Q: What does MACE-MPA-0 (machine-learned potential) give for As2Mg4PRb [P4/mmm] (on the lattice of CsMg4PAs2)?
A: The Voigt–Reuss–Hill shear modulus is 8.83 GPa, the Young's modulus (Voigt–Reuss–Hill average) is 22.27 GPa, the C11 is 55.73 GPa, the C12 is 9.25 GPa, the C13 is -0.12 GPa and the C33 is 24.36 GPa.

Task: estimate the PET-MAD-S 1.6 (machine-learned potential) result for Ba2OPo [P4/nmm].
Answer: Voigt–Reuss–Hill shear modulus 23.98 GPa, Young's modulus (Voigt–Reuss–Hill average) 59.87 GPa, C11 66.26 GPa, C12 42.84 GPa, C13 14.34 GPa and C33 82.03 GPa

Q: What does PET-OMAD-S (machine-learned potential) give for ordered KCuS0.5Te0.5 [Amm2]?
A: The Voigt–Reuss–Hill shear modulus is 6.43 GPa, the Young's modulus (Voigt–Reuss–Hill average) is 17.11 GPa, the Poisson's ratio (Hill) is 0.331, the longitudinal acoustic velocity (polycrystalline average) is 2.773 km/s, the S-wave velocity of the polycrystalline material is 1.394 km/s and the θ_D from the mean sound velocity is 148.9 K.

Q: What does MACE-MPA-0 (machine-learned potential) give for Cd6MnTe7 [R3m]?
A: The Voigt–Reuss–Hill shear modulus is 12.23 GPa, the Young's modulus (Voigt–Reuss–Hill average) is 32.89 GPa, the C11 is 56.10 GPa, the C12 is 27.26 GPa, the C13 is 22.82 GPa and the C33 is 59.39 GPa.

Q: What does GGA-PBEsol give for ordered Hg0.25Zn0.75Se0.75Te0.25 [R3m]?
A: The Voigt–Reuss–Hill shear modulus is 22.36 GPa, the Young's modulus (Voigt–Reuss–Hill average) is 59.25 GPa, the C11 is 89.20 GPa, the C12 is 39.70 GPa, the C13 is 36.59 GPa and the C33 is 104.0 GPa.

Task: estimate the r²SCAN result for ordered Nb2.5Ta0.5W2 [P4/mmm] (remark: doubtful).
Answer: Voigt–Reuss–Hill shear modulus 60.51 GPa, Young's modulus (Voigt–Reuss–Hill average) 166.7 GPa, C44 45.60 GPa, Poisson's ratio (Hill) 0.378, longitudinal acoustic velocity (polycrystalline average) 4.787 km/s and S-wave velocity of the polycrystalline material 2.122 km/s

Q: What does MACE-MPA-0 (machine-learned potential) give for Al4IrNi2Pt [I4mm]?
A: The Voigt–Reuss–Hill shear modulus is 49.80 GPa, the Young's modulus (Voigt–Reuss–Hill average) is 137.4 GPa, the C11 is 289.0 GPa, the C12 is 102.7 GPa, the C13 is 181.9 GPa and the C33 is 196.8 GPa.

Task: estimate the Stillinger-Weber (force field) result for ordered ZnSe0.2Te0.8 [I-4].
Answer: Voigt–Reuss–Hill shear modulus 24.58 GPa, Young's modulus (Voigt–Reuss–Hill average) 65.12 GPa, C11 92.29 GPa, C12 46.50 GPa, C13 48.08 GPa and C33 86.24 GPa

Task: estimate the PET-OMat-S (machine-learned potential) result for Sr2Zn2InGa5 [C2].
Answer: Voigt–Reuss–Hill shear modulus 21.11 GPa, Young's modulus (Voigt–Reuss–Hill average) 54.24 GPa, Poisson's ratio (Hill) 0.285, longitudinal acoustic velocity (polycrystalline average) 3.501 km/s, S-wave velocity of the polycrystalline material 1.920 km/s and θ_D from the mean sound velocity 226.4 K

Q: What does MACE-MPA-0 (machine-learned potential) give for Cu5NiRu4 [P3m1]?
A: The Voigt–Reuss–Hill shear modulus is 78.32 GPa, the Young's modulus (Voigt–Reuss–Hill average) is 206.4 GPa, the C11 is 316.0 GPa, the C12 is 154.6 GPa, the C13 is 115.5 GPa and the C33 is 302.6 GPa.

Task: estimate the PET-MAD-S 1.6+D3(BJ) (machine-learned potential) result for ordered Mg0.5Cd0.5Se0.75Te0.25 [C2].
Answer: Voigt–Reuss–Hill shear modulus 15.64 GPa, Young's modulus (Voigt–Reuss–Hill average) 42.19 GPa, Poisson's ratio (Hill) 0.348, longitudinal acoustic velocity (polycrystalline average) 3.810 km/s, S-wave velocity of the polycrystalline material 1.838 km/s and θ_D from the mean sound velocity 201.1 K

Q: What does BLYP give for cubic perovskite sodium tantalate?
A: The Voigt–Reuss–Hill shear modulus is 110.0 GPa, the Young's modulus (Voigt–Reuss–Hill average) is 276.2 GPa, the C11 is 422.4 GPa, the C12 is 70.80 GPa and the C44 is 79.63 GPa.